Simulation summary

When TiWNiAl (space group F-43m) is calculated with DFT-PBEsol, the bulk modulus is 180 GPa. When MgZnSeS (space group P1) is calculated with DFT-r2SCAN, the longest S–neighbour distance in the first coordination sphere is 2.492 Å. When ZnIn2SnN4 (space group I-42m) is calculated with DFT-PBEsol, the lowest zone-center optical phonon frequency (negative if imaginary) is 125.5 1/cm. We ran DFT-PBEsol on Sr₃S₂Se (space group P-3m1) and found that its directional harmonic mean hole mass ⟨1/m_h*⟩⁻¹ is 0.511 m₀, its Voigt–Reuss–Hill shear modulus is 32.65 GPa, its E_VRH is 80.57 GPa, its elastic tensor component C11 is 91.40 GPa and its elastic tensor component C12 is 25.84 GPa. We ran DFT-r2SCAN on VRuP (space group F-43m) and found that its D_calc is 6.877 g/cm³, its avg. NN distance r_NN is 2.430 Å, its unit cell dimension a is 5.612 Å and its average P-site bond length (4 nearest neighbors) is 2.430 Å. We ran DFT-HSE06 on V₄ZnC₂S (space group P-6m2) and found that its volume per atom is 11.3 Å³ per atom. We ran WC on MgInBi (space group F-43m) and found that its Voigt–Reuss–Hill shear modulus is 12.28 GPa, its E_VRH is 33.42 GPa, its elastic tensor component C11 is 66.75 GPa, its elastic tensor component C12 is 26.86 GPa, its elastic tensor component C44 is 8.78 GPa and its Poisson's ratio (Voigt–Reuss–Hill average) is 0.361. When Cu₂GaBS₄ (space group I-4) (+1.5% uniaxial deformation along [100]) is calculated with DFT-HSE06, the calculated electronic band gap is 3.05 eV. We ran DFT-HSE06 on Sc₅Al₂N₇ (space group R-3m) (+1.5% biaxial strain parallel to (0001)) and found that its calculated direct band gap is 2.564 eV. When Cs2Rb3H5 (space group C2/m) is calculated with DFT-r2SCAN (remark: doubtful), the electron effective mass is 0.54 m₀. When Cd4STe3 (space group R3m) is calculated with Stillinger-Weber (force field), the volume per atom is 31.5 Å³ per atom. We ran optB88-vdW on NbPt₃ (space group P4/mmm) and found that its lowest zone-center optical phonon frequency (negative if imaginary) is 76.10 1/cm.